HSE06 on r2SCAN geometries gives an O atom (bonded to 2 In and 2 Zn; 2.67 Å from the defect) at an O vacancy (charge 0; the missing O was bonded to 3 In and 1 Zn; nearest metals In at 2.0 Å, Zn at 2.4 Å, In at 2.5 Å, In at 2.5 Å and In at 3.0 Å) in In-Ga-Zn oxide (amorphous, 1:3:6 metal atomic ratio) (remark: such values missed their lab check; a learned potential made the glass; it may ionize in a larger cell) a ¹⁷O quadrupolar coupling constant C_Q of -1.97 MHz. LAK on r2SCAN geometries gives an O atom (bonded to 2 In and 1 Ga; 3.07 Å from the defect) at interstitial H (charge -1; as a hydroxyl; nearest metals Ga at 2.6 Å, In at 2.6 Å, In at 2.6 Å, Ga at 3.1 Å and In at 3.2 Å) in a-InGaO (In:Ga = 1:1) (remark: such values missed their lab check; a learned potential made the glass; it may ionize in a larger cell; metals trap two of the electrons, and in HSE06 such forms are almost never as stable as charge +1; includes a lasting rearrangement of the glass) a ¹⁷O quadrupolar coupling constant C_Q of 4.95 MHz. LAK on r2SCAN geometries predicts that an O atom (bonded to 1 In and 3 Zn; 2.88 Å from the defect) at an O vacancy holding one H (charge -1; as H on metal; the missing O was bonded to 2 In and 2 Zn; nearest metals Zn at 1.8 Å, In at 2.3 Å, In at 2.4 Å, Zn at 2.7 Å and Zn at 3.6 Å) in a-InZnO (In:Zn = 1:5) (remark: such values missed their lab check; a learned potential made the glass; it may ionize in a larger cell; metals trap two of the electrons, and in HSE06 such forms are almost never as stable as charge +1) has a ¹⁷O quadrupolar coupling constant C_Q of 1.80 MHz. HSE06 on r2SCAN geometries gives an O atom (bonded to 1 In and 3 Zn; 3.53 Å from the defect) at interstitial H (charge +1; as a hydroxyl; nearest metals Zn at 2.2 Å, Zn at 2.4 Å, Zn at 2.4 Å, Zn at 2.5 Å and Zn at 3.2 Å) in In-Ga-Zn oxide (amorphous, 2:1:3 metal atomic ratio) (remark: such values missed their lab check; a learned potential made the glass; includes a lasting rearrangement of the glass) a ¹⁷O quadrupolar coupling constant C_Q of -1.57 MHz. LAK on r2SCAN geometries predicts that an O atom (bonded to 1 In and 2 Ga; 3.55 Å from the defect) at interstitial H (charge +1; as a hydroxyl; nearest metals Zn at 2.2 Å, Zn at 2.4 Å, In at 2.6 Å, Zn at 2.6 Å and Ga at 2.9 Å) in amorphous In-Ga-Zn oxide (In:Ga:Zn = 1:3:2) (remark: such values missed their lab check; a learned potential made the glass) has a ¹⁷O quadrupolar coupling constant C_Q of 4.54 MHz. LAK on r2SCAN geometries predicts that an O atom (bonded to 2 In and 2 Zn; 3.10 Å from the defect) at an O vacancy (charge 0; the missing O was bonded to 1 In and 2 Zn; nearest metals Zn at 1.4 Å, Zn at 1.7 Å, In at 1.9 Å, Zn at 3.4 Å and Zn at 3.5 Å) in a-InZnO (In:Zn = 1:1) (remark: such values missed their lab check; a learned potential made the glass) has a ¹⁷O quadrupolar coupling constant C_Q of 1.75 MHz. LAK on r2SCAN geometries gives an O atom (bonded to 4 Zn; 3.62 Å from the defect) at interstitial H (charge -1; as H on metal; nearest metals Ga at 1.7 Å, Zn at 1.7 Å, Ga at 2.6 Å, Zn at 2.9 Å and Zn at 3.3 Å) in a-GaZnO (Ga:Zn = 1:2) (remark: such values missed their lab check; a learned potential made the glass; usually not the lowest form at this charge) a ¹⁷O quadrupolar coupling constant C_Q of -2.34 MHz. LAK on r2SCAN geometries gives an O atom (bonded to 2 In and 2 Zn; 2.60 Å from the defect) at an O vacancy (charge 0; the missing O was bonded to 1 In and 2 Ga; nearest metals Ga at 1.5 Å, Ga at 1.8 Å, In at 2.9 Å, In at 2.9 Å and Zn at 3.2 Å) in In-Ga-Zn oxide (amorphous, 1:2:1 metal atomic ratio) (remark: such values missed their lab check; a learned potential made the glass) a ¹⁷O quadrupolar coupling constant C_Q of 2.44 MHz. LAK on r2SCAN geometries gives an O atom (bonded to 2 In and 2 Zn; to 3 In and 2 Zn without the defect; 3.05 Å from the defect) at an O vacancy (charge +2; the missing O was bonded to 3 In and 1 Zn; nearest metals In at 2.3 Å, In at 2.3 Å, Zn at 2.5 Å, In at 2.5 Å and Ga at 3.4 Å) in amorphous In-Ga-Zn oxide (In:Ga:Zn = 3:2:1) (remark: such values missed their lab check; a learned potential made the glass; includes a lasting rearrangement of the glass) a ¹⁷O quadrupolar coupling constant C_Q of -3.50 MHz. HSE06 on r2SCAN geometries gives an O atom (bonded to 1 In, 1 Ga and 1 Zn; to 1 In, 1 Ga and 2 Zn without the defect; 1.99 Å from the defect) at an O vacancy (charge +2; the missing O was bonded to 1 In and 3 Ga; nearest metals Ga at 2.1 Å, Ga at 2.2 Å, Ga at 2.3 Å, In at 2.5 Å and Ga at 3.1 Å) in In-Ga-Zn oxide (amorphous, 1:4:1 metal atomic ratio) (remark: such values missed their lab check; a learned potential made the glass; includes a lasting rearrangement of the glass) a ¹⁷O quadrupolar coupling constant C_Q of 5.43 MHz. LAK on r2SCAN geometries predicts that an O atom (bonded to 2 Ga and 1 Zn; 2.72 Å from the defect) at an O vacancy holding two H (charge 0; as two H on metals; the missing O was bonded to 2 Ga and 1 Zn; nearest metals Ga at 1.8 Å, Zn at 2.0 Å, Ga at 2.8 Å, Zn at 3.2 Å and Zn at 3.3 Å) in a-GaZnO (Ga:Zn = 1:5) (remark: such values missed their lab check; a learned potential made the glass; includes a lasting rearrangement of the glass; the sign means little, as η is near 1) has a ¹⁷O quadrupolar coupling constant C_Q of -4.62 MHz. LAK on r2SCAN geometries gives an O atom (neighbours In at 2.10 Å (which has 5 O), In at 2.13 Å (4 O), In at 2.19 Å (6 O), In at 2.27 Å (7 O); 2.68 Å from the defect) at an O vacancy holding one H (charge +1; as H on metal; the missing O was bonded to 4 In; nearest metals In at 1.9 Å, In at 2.3 Å, In at 2.6 Å, In at 2.8 Å and In at 3.3 Å) in a-InGaO (In:Ga = 3:1) (remark: such values missed their lab check; a learned potential made the glass) a ¹⁷O quadrupolar coupling constant C_Q of 0.87 MHz and an electric field gradient asymmetry parameter of 0.79. LAK on r2SCAN geometries predicts that an O atom (bonded to 3 In; 3.00 Å from the defect) at an O vacancy (charge +2; the missing O was bonded to 4 In; nearest metals In at 2.4 Å, In at 2.4 Å, In at 2.5 Å, In at 2.6 Å and Zn at 3.7 Å) in a-InZnO (In:Zn = 5:1) (remark: such values missed their lab check; a learned potential made the glass) has a ¹⁷O quadrupolar coupling constant C_Q of 4.81 MHz. LAK on r2SCAN geometries predicts that an O atom (bonded to 2 In and 1 Zn; 2.81 Å from the defect) at an O vacancy with one H 2.8 Å away (charge -1; as H on metal; the missing O was bonded to 3 In; the metals nearest to the vacant site are In at 1.9 Å, In at 2.0 Å, In at 2.5 Å, In at 3.1 Å and In at 3.2 Å) in In-Ga-Zn oxide (amorphous, 4:2:3 metal atomic ratio) (remark: such values missed their lab check; a learned potential made the glass; metals trap two of the electrons, and in HSE06 such forms are almost never as stable as charge +1) has a ¹⁷O quadrupolar coupling constant C_Q of 4.68 MHz. HSE06 on r2SCAN geometries predicts that an O atom (bonded to 3 In at 2.05 to 2.17 Å) in amorphous In-Zn oxide (In:Zn = 2:1) (defect-free, quenched sample 4) (remark: such values missed their lab check; a learned potential made the glass) has a ¹⁷O quadrupolar coupling constant C_Q of 5.40 MHz. r2SCAN predicts that an O atom (neighbours Ga at 1.86 Å (which has 4 O), Ga at 1.88 Å (4 O), Zn at 2.04 Å (4 O); 3.5 Å from the defect) at an O vacancy (charge 0; the missing O was bonded to 2 Ga and 1 Zn; nearest metals Ga at 1.2 Å, Ga at 1.7 Å, Zn at 2.7 Å, Ga at 3.1 Å and Zn at 3.3 Å) in a-GaZnO (Ga:Zn = 1:1) (remark: such values missed their lab check; a learned potential made the glass) has a ¹⁷O quadrupolar coupling constant C_Q of 4.06 MHz and an electric field gradient asymmetry parameter of 0.28. HSE06 on r2SCAN geometries gives an O atom (bonded to 3 Ga; 2.72 Å from the defect) at an O vacancy holding one H (charge -1; as H on metal; the missing O was bonded to 3 Ga; nearest metals Ga at 1.7 Å, Ga at 1.9 Å, Ga at 2.1 Å, Ga at 3.1 Å and Ga at 3.3 Å) in amorphous Ga2O3 (remark: such values missed their lab check; a learned potential made the glass; metals trap two of the electrons; includes a lasting rearrangement of the glass) a ¹⁷O quadrupolar coupling constant C_Q of 5.82 MHz. HSE06 on r2SCAN geometries predicts that an O atom (bonded to 2 Ga and 1 Zn; 3.95 Å from the defect) at an O vacancy holding one H (charge +1; as H on metal; the missing O was bonded to 1 In, 1 Ga and 2 Zn; nearest metals Ga at 1.8 Å, Zn at 2.2 Å, In at 2.5 Å, Zn at 2.9 Å and Ga at 3.2 Å) in In-Ga-Zn oxide (amorphous, 1:1:2 metal atomic ratio) (remark: such values missed their lab check; a learned potential made the glass) has a ¹⁷O quadrupolar coupling constant C_Q of 4.05 MHz. HSE06 on r2SCAN geometries gives an O atom (bonded to 2 In and 2 Zn; 2.94 Å from the defect) at an O vacancy with one H 2.4 Å away (charge -1; as H on metal; the missing O was bonded to 3 In and 1 Ga; the metals nearest to the vacant site are Ga at 1.4 Å, In at 1.9 Å, In at 2.1 Å, In at 2.5 Å and Ga at 3.4 Å) in amorphous InGaZnO4 (remark: such values missed their lab check; a learned potential made the glass; it may ionize in a larger cell; metals trap two of the electrons, and in HSE06 such forms are almost never as stable as charge +1) a ¹⁷O quadrupolar coupling constant C_Q of 3.80 MHz. HSE06 on r2SCAN geometries predicts that an O atom (of a hydroxyl; neighbours Zn at 1.91 Å (which has 4 O), Ga at 2.03 Å (5 O); H at 0.974 Å; 0.97 Å from the defect) at interstitial H (charge +1; as a hydroxyl; nearest metals Zn at 2.4 Å, Zn at 2.5 Å, Ga at 2.6 Å, Zn at 2.7 Å and Ga at 3.0 Å) in amorphous Ga-Zn oxide (Ga:Zn = 2:1) (remark: such values missed their lab check; a learned potential made the glass; includes a lasting rearrangement of the glass; the sign means little, as η is near 1) has a ¹⁷O quadrupolar coupling constant C_Q of 6.13 MHz and an electric field gradient asymmetry parameter of 0.78. HSE06 on r2SCAN geometries gives an O atom (bonded to 1 In and 2 Ga; 2.85 Å from the defect) at interstitial H (charge -1; as H on metal; nearest metals In at 1.8 Å, In at 2.0 Å, In at 2.1 Å, Ga at 3.2 Å and In at 3.5 Å) in a-InGaO (In:Ga = 2:1) (remark: such values missed their lab check; a learned potential made the glass; usually not the lowest form at this charge) a ¹⁷O quadrupolar coupling constant C_Q of 5.09 MHz. LAK on r2SCAN geometries gives an O atom (bonded to 1 In and 2 Ga; 3.29 Å from the defect) at an O vacancy holding two H (charge 0; as two H on metals; the missing O was bonded to 2 In and 1 Ga; nearest metals In at 1.8 Å, Ga at 2.0 Å, In at 2.9 Å, Zn at 3.1 Å and In at 3.3 Å) in In-Ga-Zn oxide (amorphous, 3:1:1 metal atomic ratio) (remark: such values missed their lab check; a learned potential made the glass; includes a lasting rearrangement of the glass) a ¹⁷O quadrupolar coupling constant C_Q of 4.44 MHz. HSE06 on r2SCAN geometries predicts that an O atom (bonded to 1 In, 1 Ga and 2 Zn; 3.16 Å from the defect) at an O vacancy (charge +2; the missing O was bonded to 2 In and 1 Ga; nearest metals Ga at 2.0 Å, In at 2.2 Å, In at 2.5 Å, Ga at 3.3 Å and Zn at 3.6 Å) in In-Ga-Zn oxide (amorphous, 2:1:2 metal atomic ratio) (remark: such values missed their lab check; a learned potential made the glass; includes a lasting rearrangement of the glass) has a ¹⁷O quadrupolar coupling constant C_Q of 2.54 MHz. LAK on r2SCAN geometries predicts that an O atom (bonded to 3 Ga; 2.57 Å from the defect) at an O vacancy holding one H (charge -1; as H on metal; the missing O was bonded to 2 In and 2 Ga; nearest metals In at 1.6 Å, In at 2.1 Å, Ga at 2.2 Å, Ga at 2.3 Å and Zn at 3.4 Å) in In-Ga-Zn oxide (amorphous, 2:3:1 metal atomic ratio) (remark: such values missed their lab check; a learned potential made the glass; metals trap two of the electrons, and in HSE06 such forms are almost never as stable as charge +1) has a ¹⁷O quadrupolar coupling constant C_Q of 4.10 MHz.